formula & theory & remark & index of refraction (n) for 1550 nm light \\
\hline
non-crystalline Ge$_{27}$Sb$_{20}$As$_{13}$Se$_{40}$ & r²SCAN with HSE06's shift & a learned potential made the glass & 3.977 \\
amorphous As29Ge23S24Se24 & r²SCAN with HSE06's shift & a learned potential made the glass & 2.824 \\
amorphous Si18Ge17Te65 & r²SCAN with HSE06's shift & a learned potential made the glass & 3.569 \\
non-crystalline Ge$_{44}$Si$_{23}$Te$_{20}$Se$_{13}$ & r²SCAN with HSE06's shift & a learned potential made the glass & 4.174 \\
non-crystalline Ge$_{32}$Te$_{36}$Se$_{32}$ & r²SCAN with HSE06's shift & a learned potential made the glass & 3.403 \\
non-crystalline Ge$_{11}$Ag$_6$Te$_{83}$ & r²SCAN with HSE06's shift & a learned potential made the glass & 5.016 \\
non-crystalline As$_{35}$Ge$_9$Se$_{56}$ & r²SCAN with HSE06's shift & a learned potential made the glass & 2.772 \\
non-crystalline As$_{50}$Ge$_{10}$Se$_{40}$ & r²SCAN with HSE06's shift & a learned potential made the glass & 3.069 \\